ScNiNO in Pmmm
functional: r2SCAN meta-GGA
maximum site-projected spin moment: 1.488 μB

NiVLa2O6 in R-3, no. 148, +1% (0001) biaxial strain, out-of-plane dimension fixed
functional: r2SCAN meta-GGA
remark: not the ground state
maximum site-projected spin moment: 1.627 μB
energy difference ΔE with respect to the unstrained lattice: 2.812 meV atom⁻¹
mean in-plane stress σ∥ (positive = tensile): 4.177 GPa

SeO4 in C2/c
functional: r2SCAN+D3(BJ)
remark: not the ground state
maximum site-projected spin moment: 0.557 μB

MnPbLi2Cl6 in P-1, no. 2, parallel magnetic moments
functional: HSE06 hybrid DFT
maximum site-projected spin moment: 4.548 μB

Li2MnSiO4 in Pmn21
functional: PBE+U
maximum site-projected spin moment: 4.590 μB

BiRhBaO6 in P-31c, no. 163
functional: vdW-DF-C09
maximum site-projected spin moment: 0.942 μB

EuFCl in P4/nmm, -1% uniaxial strain along [001]
functional: TASK
maximum site-projected spin moment: 6.627 μB

MnAs2O6 in P-31m, no. 162, parallel magnetic moments
functional: PBEsol+SOC
maximum site-projected spin moment: 4.490 μB
largest single-atom μ_orb (magnitude): 0.001 μB

UO2Br in Cmcm, no. 63
functional: rVV10
maximum site-projected spin moment: 0.862 μB

CrBiCl6 in C2, no. 5, in the unit cell of BiCrBr6
functional: DFT-LDA
maximum site-projected spin moment: 2.812 μB

CdCrO6I in P312, no. 149
functional: MS-B86bl
maximum site-projected spin moment: 2.789 μB

PuNTe in P4/nmm, +3% biaxial strain in the (001) plane
functional: HSE12
maximum site-projected spin moment: 3.707 μB